wurtzite gallium(III) phosphide, biaxial ε∥ = +3%, (11-20) plane / GFN1-xTB (tight binding) / energy relative to the unstrained cell: 17.41 meV/atom / mean in-plane stress, positive in tension: 3.972 GPa
NiGe (nickel monogermanide) (Pm-3m) / PET-OMat-S (machine-learned potential) / elastic constant C11: 140.6 GPa / elastic constant C12: 124.9 GPa / elastic constant C44: -3.42 GPa
LiAg3 (P63/mmc), biaxial ε∥ = +1%, (0001) plane / PET-OMat-S (machine-learned potential) / volume: 17.3 Å³/atom
VFeBi (F-43m) / AM05 / lowest optical phonon at the zone centre (negative if imaginary): 194.1 cm⁻¹
BiSbSe3, nanosheet, -1% uniaxial strain along the shortest lattice vector / PET-OMAD-S (machine-learned potential) / energy relative to the unstrained cell: 0.400 meV/atom / uniaxial stress, positive in tension: -0.468 N/m
SnHgSeTe, sheet, +0.75% biaxial strain in its plane / PBE (remark: doubtful) / electron affinity: 4.52 eV
W4CoNi (R-3m) / r²SCAN / magnetic moment: 0.28 μB/atom
CsTlVF6 (Imma) / r²SCAN / computed gap between filled and empty bands at the mesh's k-points, which can be wider than the band gap (0 if under 0.1 eV): 0.00 eV
Ba6ZrSnO2 (P4/mmm) / LDA / volume: 30.8 Å³/atom
NbMo3Se8 (Pmm2), biaxial ε∥ = -2.25%, (001) plane / PBE+D3(BJ) / volume: 19.2 Å³/atom
In2GaAlN4 (P3m1), +2.4% [0001] uniaxial strain / GW (G0W0@PBEsol) / computed band gap: 0.82 eV
Hg3Bi2 (P-3m1) / PBEsol / formation energy: 0.09 eV/atom